DFT results

MnPdO4 (P-1) was studied in r2SCANh, where its highest spin moment of any atom equals 2.940 Bohr magnetons.
K2NiF4-type Rb2MnF4 was studied in r2SCAN (remark: not the ground state), where its highest spin moment of any atom equals 4.421 Bohr magnetons.
Within PBEsol, CaMnCr4Se8 (F-43m) (+0.5% [111] uniaxial strain) is found to have a highest spin moment of any atom of 4.201 Bohr magnetons, a strain energy E_s of 0.094 meV per atom and a stress along the uniaxial loading direction (positive for tension) of 0.274 GPa.
CsOsF6 (R-3) (-3% [1-100] uniaxial strain) was studied in r2SCAN0, where its highest spin moment of any atom equals 2.397 Bohr magnetons.
Within HSE06, LiLu2RuO6 (P2_1/c) (-2.4% strain along [010], no Poisson relaxation) is found to have a highest spin moment of any atom of 1.826 Bohr magnetons, a strain energy E_s of 5.558 meV per atom and a stress along the uniaxial loading direction (positive for tension) of -6.850 GPa.
Mo2InGaO8 (Imm2) was studied in HSE12, where its highest spin moment of any atom equals 0.681 Bohr magnetons and its mixing energy relative to MoGaO4 and MoInO4 in the I41md structure equals 27.46 meV per atom.
CuAgSe4O10 (P-1) was studied in HISS, where its highest spin moment of any atom equals 0.773 Bohr magnetons.
Within r2SCANh, Cs2MoF5 (P4/mmm) ((001) plane strained biaxially by +1.5%, remaining dimensions unchanged) (remark: not the ground state) is found to have a highest spin moment of any atom of 2.578 Bohr magnetons.
FeAuF6 (R-3) (+0.8% biaxial strain parallel to (10-10)) was studied in r2SCAN, where its highest spin moment of any atom equals 3.990 Bohr magnetons, its strain energy E_s equals 0.337 meV per atom and its mean in-plane stress σ_∥ (positive = tensile) equals 0.500 GPa.
Within HSE03, SrMoF6 (C2/m) (+0.75% biaxial strain parallel to (100)) is found to have a highest spin moment of any atom of 1.255 Bohr magnetons.
CaFeOS (P2_1) was studied in TASK, where its highest spin moment of any atom equals 3.526 Bohr magnetons.
Within LDA, Li3CeBi2 (P-3m1) is found to have a highest spin moment of any atom of 0.890 Bohr magnetons.